Compound & Space group & System & Method & Result & expt. \\
\hline
alpha-Ti & P63/mmc & - & DFT-PBEsol & lattice constant a 2.897 Å; lattice constant c 4.578 Å; density 4.779 g/cm³; mean distance to the nearest neighbour 2.835 Å; shortest distance from Ti to its first shell of neighbours 2.835 Å; longest distance from Ti to its first shell of neighbours 2.897 Å & a = 2.95, c = 4.69 Å (hcp, 298 K), density 4.54 g/cm³ (hexagonal) \\
CrZr2HfF12 & R-3m & (0001)-plane biaxial strain: +3.6% & DFT-PBEsol & lattice constant a 6.094 Å; lattice constant c 26.83 Å; density 3.699 g/cm³; mean distance to the nearest neighbour 2.020 Å; shortest distance from Cr to its first shell of neighbours 2.168 Å; longest distance from Cr to its first shell of neighbours 2.168 Å & - \\